{"formula": "Bi₃SbS₂TeSe₃", "sg": "#8", "case": "atomically thin sheet, 2 monolayers", "xc": "rev-vdW-DF2", "remark": "doubtful", "electron affinity [eV]": 5.74}
{"formula": "ZrTiSi2", "sg": "Pmc21", "case": "Hf substituting for Zr, 12.5% Hf", "xc": "PBEsol", "density of states within about 0.4 eV of the Fermi level [states/eV per atom]": 0.369}
{"formula": "Hf2TiSiO8", "sg": "Pm", "xc": "PBEsol", "volume [Å³ per atom]": 10.8}
{"formula": "Ga2AlPAs2", "sg": "I-4m2", "case": "(100) surface, 4.0 Å film", "xc": "PBE", "ionization potential [eV]": 5.29}